We ran PBEsol on BiAlNi2Ti2(110) (space group I-42d, no. 122) (10.3 Å thin film) and found that its E$_{vac}$ − E$_F$ is 4.1 eV.
When a film with its surfaces parallel to the (10-10) planes of TaW$_6$ (~10 Å slab cut parallel to {541} of the cubic parent structure, with Mo occupying the outermost W sites) is calculated with r²SCAN, the E$_{vac}$ − E$_F$ is 4.4 eV.
We ran HISS+SOC on BiAlPt2Zr2(110) (space group I-42d, no. 122) (6.7 Å thin film) and found that its E$_{vac}$ − E$_F$ is 4.0 eV.
We ran r²SCAN on the (100) tetragonal YFeIrSi$_2$ surface (space group I-4m2) (6.0 Å slab) and found that its E$_{vac}$ − E$_F$ is 4.3 eV.
When the (100) orthorhombic PdGa$_3$ surface (space group Cmcm) (5.1 Å slab) is calculated with r²SCAN, the E$_{vac}$ − E$_F$ is 4.3 eV.
We ran HSE06 on the (100) monoclinic Y$_2$Al$_3$Si$_2$ surface (space group C2/m) (9.9 Å slab) and found that its E$_{vac}$ − E$_F$ is 3.7 eV.
We ran r²SCAN on the (010) surface of Fe2C (space group Pbcm) (9.7 Å film) and found that its E$_{vac}$ − E$_F$ is 4.7 eV.
We ran PBEsol on the (001) orthorhombic Au$_5$Ag$_6$Ga surface (space group Immm) (17.9 Å slab) and found that its E$_{vac}$ − E$_F$ is 4.7 eV.